{"compound": "GaMoO6W", "space_group": "#7", "method": "r²SCAN+U and HSE06", "largest longitudinal e [C/m²]": 0.53, "largest longitudinal d [pC/N]": 1.6, "largest shear d [pC/N]": 3.0, "size of hydrostatic d [pC/N]": 1.1, "largest longitudinal g [mV m/N]": 6.5, "largest thickness coupling k2 [%]": 0.3}
{"compound": "FeMnO8P2", "space_group": "#26", "method": "r²SCAN+U and HSE06", "largest longitudinal e [C/m²]": 0.34, "largest longitudinal d [pC/N]": 3.0, "largest shear d [pC/N]": 5.7, "size of hydrostatic d [pC/N]": 2.4, "largest longitudinal g [mV m/N]": 39.5, "largest thickness coupling k2 [%]": 1.2}
{"compound": "Ag2Ga2SSe3", "space_group": "#5", "method": "r2SCAN meta-GGA", "largest longitudinal e [C/m²]": 0.27, "largest thickness coupling k2 [%]": 0.9, "largest shear thickness coupling k2 [%]": 3.2, "largest clamped film e31f [C/m²]": 0.46}
{"compound": "sillenite Bi12GeO20", "method": "r2SCAN meta-GGA", "largest longitudinal e [C/m²]": 1.25, "largest longitudinal d [pC/N]": 24.7, "largest shear d [pC/N]": 42.8, "size of hydrostatic d [pC/N]": 0.0, "largest longitudinal g [mV m/N]": 65.4, "largest thickness coupling k2 [%]": 4.7}
{"compound": "NiO8V3", "space_group": "#5", "method": "r²SCAN+U and HSE06", "largest longitudinal e [C/m²]": 0.16, "largest thickness coupling k2 [%]": 3.1, "largest shear thickness coupling k2 [%]": 5.3}
{"compound": "LiEuPSe4", "space_group": "Ama2", "method": "PBEsol+U", "largest longitudinal e [C/m²]": 0.56, "largest longitudinal d [pC/N]": 15.7, "largest shear d [pC/N]": 32.6, "size of hydrostatic d [pC/N]": 3.2, "largest longitudinal g [mV m/N]": 149, "largest thickness coupling k2 [%]": 5.2}
{"compound": "chalcopyrite Ga0.5Al0.5P", "method": "r2SCAN meta-GGA", "largest longitudinal e [C/m²]": 0.08, "largest longitudinal d [pC/N]": 0.5, "largest shear d [pC/N]": 0.9, "size of hydrostatic d [pC/N]": 0.0, "largest longitudinal g [mV m/N]": 5.9, "largest thickness coupling k2 [%]": 0.0}
{"compound": "CIPS (CIPS)", "method": "r²SCAN+rVV10 and r²SCAN", "largest longitudinal e [C/m²]": 0.33, "largest longitudinal d [pC/N]": 11.4, "largest shear d [pC/N]": 11.3, "size of hydrostatic d [pC/N]": 8.2, "largest longitudinal g [mV m/N]": 180, "largest thickness coupling k2 [%]": 5.3}
{"compound": "BaGe4N7Y", "space_group": "#186", "method": "r2SCAN meta-GGA", "largest longitudinal e [C/m²]": 0.35, "largest longitudinal d [pC/N]": 1.7, "largest shear d [pC/N]": 2.2, "size of hydrostatic d [pC/N]": 0.2, "largest longitudinal g [mV m/N]": 13.2, "largest thickness coupling k2 [%]": 0.3}
{"compound": "B6Co4O13", "space_group": "#217", "method": "r²SCAN+U and HSE06", "largest longitudinal e [C/m²]": 0.14, "largest longitudinal d [pC/N]": 0.7, "largest shear d [pC/N]": 1.2, "size of hydrostatic d [pC/N]": 0.0, "largest longitudinal g [mV m/N]": 10.9, "largest thickness coupling k2 [%]": 0.1}
{"compound": "Eu2MnSi2O7", "space_group": "P-421m", "method": "PBEsol+U", "largest longitudinal e [C/m²]": 0.07, "largest longitudinal d [pC/N]": 0.8, "largest shear d [pC/N]": 3.0, "size of hydrostatic d [pC/N]": 0.0, "largest longitudinal g [mV m/N]": 8.7, "largest thickness coupling k2 [%]": 0.0}
{"compound": "Cu2V2O7", "space_group": "Fdd2", "method": "PBEsol+U", "largest longitudinal e [C/m²]": 0.51, "largest longitudinal d [pC/N]": 6.7, "largest shear d [pC/N]": 27.0, "size of hydrostatic d [pC/N]": 2.6, "largest longitudinal g [mV m/N]": 63.4, "largest thickness coupling k2 [%]": 1.2}
{"compound": "BaBi2OSr3", "space_group": "#107", "method": "r²SCAN+rVV10 and r²SCAN", "largest longitudinal e [C/m²]": 1.04, "largest longitudinal d [pC/N]": 22.6, "largest shear d [pC/N]": 22.5, "size of hydrostatic d [pC/N]": 11.8, "largest longitudinal g [mV m/N]": 131, "largest thickness coupling k2 [%]": 11.5}
{"compound": "FeK2O7P2", "space_group": "#113", "method": "r²SCAN+U and HSE06", "largest longitudinal e [C/m²]": 0.08, "largest longitudinal d [pC/N]": 1.4, "largest shear d [pC/N]": 4.4, "size of hydrostatic d [pC/N]": 0.0, "largest longitudinal g [mV m/N]": 28.1, "largest thickness coupling k2 [%]": 0.2}
{"compound": "OSe3Te", "space_group": "#1", "method": "r²SCAN+rVV10 and r²SCAN", "largest longitudinal e [C/m²]": 1.29, "largest longitudinal d [pC/N]": 75.2, "largest shear d [pC/N]": 130, "size of hydrostatic d [pC/N]": 50.4, "largest longitudinal g [mV m/N]": 370, "largest thickness coupling k2 [%]": 39.6}
{"compound": "AlGaMgTe4", "space_group": "#82", "method": "r²SCAN+rVV10 and r²SCAN", "largest longitudinal e [C/m²]": 0.11, "largest longitudinal d [pC/N]": 2.3, "largest shear d [pC/N]": 5.7, "size of hydrostatic d [pC/N]": 0.0, "largest longitudinal g [mV m/N]": 27.5, "largest thickness coupling k2 [%]": 0.2}
{"compound": "AgBS2", "space_group": "#122", "method": "r2SCAN meta-GGA", "largest longitudinal e [C/m²]": 0.27, "size of hydrostatic d [pC/N]": 0.0, "largest longitudinal g [mV m/N]": 79.9, "largest thickness coupling k2 [%]": 0.6, "largest clamped film e31f [C/m²]": 0.43, "largest harvesting figure [GPa]": 2.2}
{"compound": "AsPSr2Zn", "space_group": "#36", "method": "r²SCAN+rVV10 and r²SCAN", "largest longitudinal e [C/m²]": 0.85, "largest longitudinal d [pC/N]": 22.4, "largest shear d [pC/N]": 39.3, "size of hydrostatic d [pC/N]": 0.6, "largest longitudinal g [mV m/N]": 116, "largest thickness coupling k2 [%]": 5.9}
{"compound": "Ba2YInSe5", "space_group": "Cmc21", "method": "r²SCAN+rVV10 and r²SCAN", "largest longitudinal e [C/m²]": 0.21, "largest longitudinal d [pC/N]": 4.5, "largest shear d [pC/N]": 7.1, "size of hydrostatic d [pC/N]": 3.7, "largest longitudinal g [mV m/N]": 38.7, "largest thickness coupling k2 [%]": 0.6}
{"compound": "BaGaNdO4", "space_group": "#19", "method": "r2SCAN meta-GGA", "largest longitudinal e [C/m²]": 0.04, "largest longitudinal d [pC/N]": 0.6, "largest shear d [pC/N]": 3.1, "size of hydrostatic d [pC/N]": 0.0, "largest longitudinal g [mV m/N]": 3.5, "largest thickness coupling k2 [%]": 0.0}
{"compound": "CsLaP4O12", "space_group": "P21", "method": "r2SCAN meta-GGA", "largest longitudinal e [C/m²]": 0.10, "largest longitudinal d [pC/N]": 1.9, "largest shear d [pC/N]": 5.5, "size of hydrostatic d [pC/N]": 0.3, "largest longitudinal g [mV m/N]": 34.6, "largest thickness coupling k2 [%]": 0.2}
{"compound": "BaMn4O12Sr3", "space_group": "#187", "method": "r²SCAN+U and HSE06", "largest longitudinal e [C/m²]": 0.13, "largest longitudinal d [pC/N]": 0.8, "largest shear d [pC/N]": 1.6, "size of hydrostatic d [pC/N]": 0.0, "largest longitudinal g [mV m/N]": 5.1, "largest thickness coupling k2 [%]": 0.0}
{"compound": "Ag2MgSe4Sn", "space_group": "#121", "method": "r²SCAN+rVV10 and r²SCAN", "largest longitudinal e [C/m²]": 0.27, "largest longitudinal d [pC/N]": 8.3, "largest shear d [pC/N]": 15.8, "size of hydrostatic d [pC/N]": 0.0, "largest longitudinal g [mV m/N]": 90.8, "largest thickness coupling k2 [%]": 1.1}
{"compound": "Ag2GeMgO4", "space_group": "#82", "method": "r2SCAN meta-GGA", "largest longitudinal e [C/m²]": 0.46, "size of hydrostatic d [pC/N]": 0.0, "largest thickness coupling k2 [%]": 1.8, "largest clamped film e31f [C/m²]": 0.80, "largest harvesting figure [GPa]": 7.4}